Calculated properties

SiC [P63mc] was studied in r2SCAN, where its ordinary refractive index equals 2.557 and its refractive index for polarisation parallel to the c-axis equals 2.599. Measurements on SiC (moissanite, P63mc) find a refractive index of 2.654 (single crystal, at 755 nm, along c). Measurements on SiC (phase not stated) find a refractive index of 2.68 (at 496 nm, in the basal plane).

Within r2SCAN, N4WZn3 [I-42m, No. 121] is found to have an ordinary refractive index of 2.538 and a refractive index for polarisation parallel to the c-axis of 2.552.

Within r2SCAN, C3Sr2 [Fdd2, No. 43] is found to have a refractive index for light polarized along the a axis of 2.731, a n (E ∥ b) of 2.446 and a refractive index for polarisation parallel to the c-axis of 2.215.

Cd3SeTe2 [Cc, No. 9] was studied in r2SCAN, where its n (E ∥ b) equals 2.687, its RI for light linearly polarised in the direction θ = 48° (from z), φ = 0° (from x) equals 2.690 and its RI for light linearly polarised in the direction θ = 42° (from z), φ = 180° (from x) equals 2.695.

Within r2SCAN, F2MoO2 [Pmc2_1, No. 26] is found to have a refractive index for light polarized along the a axis of 1.389, a n (E ∥ b) of 1.681 and a refractive index for polarisation parallel to the c-axis of 1.705.

Within r2SCAN, O9P2Te2 [Cc, No. 9] is found to have a RI for light linearly polarised in the direction θ = 16° (from z), φ = 0° (from x) of 1.860, a n (E ∥ b) of 1.901 and a RI for light linearly polarised in the direction θ = 74° (from z), φ = 180° (from x) of 1.966.

Within r2SCAN, Ca3Al3SbSi2O14 [P321] is found to have an ordinary refractive index of 1.717 and a refractive index for polarisation parallel to the c-axis of 1.728.

Within r2SCAN and r2SCAN+rVV10, ordered ZrSe1.5S1.5 [Pm, No. 6] is found to have a RI for light linearly polarised in the direction θ = 3° (from z), φ = 180° (from x) of 2.372, a RI for light linearly polarised in the direction θ = 87° (from z), φ = 0° (from x) of 2.898 and a n (E ∥ b) of 3.114.

Bi2MgSnO6 [R3] was studied in r2SCAN, where its ordinary refractive index equals 2.282 and its refractive index for polarisation parallel to the c-axis equals 2.224.

ordered AgAlSe1.5S0.5 [C2, No. 5] was studied in r2SCAN, where its RI for light linearly polarised in the direction θ = 75° (from z), φ = 0° (from x) equals 2.379, its RI for light linearly polarised in the direction θ = 15° (from z), φ = 180° (from x) equals 2.445 and its n (E ∥ b) equals 2.459.

AlGaTe4Zn [I-4, No. 82] was studied in r2SCAN, where its ordinary refractive index equals 2.848 and its refractive index for polarisation parallel to the c-axis equals 2.870.

BiCaLaO6Sr [Pc, No. 7] was studied in r2SCAN, where its RI for light linearly polarised in the direction θ = 16° (from z), φ = 0° (from x) equals 2.020, its n (E ∥ b) equals 2.045 and its RI for light linearly polarised in the direction θ = 74° (from z), φ = 180° (from x) equals 2.055.